First-principles data

crystal & case & method & remark & final-state contribution to the Zn 2p3/2 core-level shift relative to the substrate peak [eV] \\
\hline
hydroxylated wz-ZnO(0001) (5.6 μ-OH nm⁻²) & surface Zn atom (bonded to 5 O; 1.2 Å below the adsorbate-free surface's top heavy atom; one of 2 alike) beside the adsorbed product of the step O-H* + O-InMe2* → (O)2InMe* + CH4 (earlier: InMe3 binds at O-H and loses Me as CH4), coverage = 0.92/nm2 & r2SCAN ΔSCF on r2SCAN+rVV10 geometries & its lab check passed, but had no case like this; the slab has an unscreened polarization field; the product may have lower forms & 0.23 \\